PBEsol run on Br2 Cl1 Rb3 (#164) finished: shear modulus (Hill average) = 7.37 GPa, Young's modulus (Hill average) = 18.94 GPa, elastic constant C11 = 23.99 GPa, elastic constant C12 = 8.22 GPa, elastic constant C13 = 11.78 GPa
SevenNet-l3i5 (machine-learned potential) run on Br5 I1 Mo1 Rb2 (#107) finished: shear modulus (Hill average) = 3.83 GPa, Young's modulus (Hill average) = 10.09 GPa, elastic constant C11 = 15.60 GPa, elastic constant C12 = 4.91 GPa, elastic constant C13 = 7.25 GPa, elastic constant C33 = 12.15 GPa